{"formula": "InAlP2", "sg": "Pna21", "case": "Sn on Al's site", "xc": "the study of a defect in HSE06 (with r²SCAN+rVV10's lattice and size correction)", "HSE06 tin donor ionization energy [eV]": 0.32, "acceptor transition level of the defect above the valence band maximum (HSE06) [eV]": 2.45, "HSE06 energy separation between the deepest defect level and the nearest band edge [eV]": 0.32}